Calculated properties

rev-vdW-DF2//r2SCAN+rVV10 predicts that the reaction O-H* + RuCpEt(CO)2 → O-Ru(C5H5)(CO)2* + C2H6 (RuCpEt(CO)2 = dicarbonyl(cyclopentadienyl)(ethyl)ruthenium) at a full inhibitor layer of acetic acid (bound by AcOH + OH* → C2H3O2* + H2O; 0.7 per nm²) on methylated a-SiO$_{2}$ (SiOCH model) with 2.8 Si-CH$_{3}$ and 1.4 OH per nm² (1.45 nm² cell) (remark: not checked against measurements; one patch of a glass that a learned potential made; the slab may have a lower form) has a transition-state energy relative to the separated reactants of 1.73 eV, an activation barrier relative to the adsorbed state of 2.26 eV, a TS energy on the inhibited surface relative to that on the uninhibited surface, each at its best site of 0.89 eV, a ΔE$_{r}$ for forming the adsorbed products from the non-interacting reactants of -0.02 eV and an energy of the separated products relative to the separated reactants of 0.21 eV. rev-vdW-DF2//r2SCAN+rVV10 gives the reaction [C4H9S]* + RuCp2 → C5H5* + [C4H9S]Ru(C5H5) (RuCp2 = bis(cyclopentadienyl)ruthenium) at a full inhibitor layer of butanethiol (bound by BuSH → C4H9S* + ½ H2; 5.7 per nm²) on bare Ru(0001) (1.57 nm² cell) (remark: not checked against measurements; a higher saddle may lie on the way; an inhibitor lifts off the surface, over an unknown barrier; from a constrained structure, not a true saddle; includes a rearrangement of the surface; the top may be a constrained point on the way into the layer) a transition-state energy relative to the separated reactants of 3.96 eV and an activation barrier relative to the adsorbed state of 4.48 eV. HSE06-D3(BJ)//r2SCAN+rVV10 predicts that the reaction O-H* + Ru(acac)3 → O-Ru(acac)2* + Hacac (Ru(acac)3 = tris(acetylacetonato)ruthenium) on β-Si$_{3}$N$_{4}$(0001) with surface group densities of 6.0 nm⁻² (OH) and 6.0 nm⁻² (NH) (1.50 nm² cell) (remark: r2SCAN+rVV10 missed its lab check on barriers; the saddle covers only part of the step; the slab has a lower form) has a transition-state energy relative to the separated reactants of 0.09 eV.